Calculated properties

* BiSrLi [#129]: r²SCAN elastic stiffness constant C44 24.80 GPa, Poisson's ratio (Voigt–Reuss–Hill average) 0.206, longitudinal wave velocity of the polycrystalline aggregate 3.314 km s⁻¹, aggregate shear-wave velocity VS 2.016 km s⁻¹, Debye temperature derived from elastic moduli 214.8 K